Formula	Theory	Remark	Activation energy including any defect formation [eV]
P diffusion in the fcc Cu matrix, away from grain boundaries	DFT (PBEsol)	the same calculation in r2SCAN missed its lab check	1.64